Computed values

Within r2SCAN, a-Si0.77Al0.23O0.942N0.628 (remark: a learned potential made the glass) is found to have a static dielectric constant of 6.96.
a-Ge15As19S66 was studied in a learned potential, where its specific mass equals 2.648 g/cm^3, its atomic number density ρ_0 equals 34.45 atoms/nm³ and its ⟨CN⟩ equals 2.494.
a-Ge12Si20S68 was studied in HSE06 (remark: a learned potential made the glass), where its calculated gap without tail states equals 3.29 eV.
amorphous Si45Y36Ta19 oxide was studied in r2SCAN (remark: a learned potential made the glass), where its form. energy equals -3.236 eV atom⁻¹.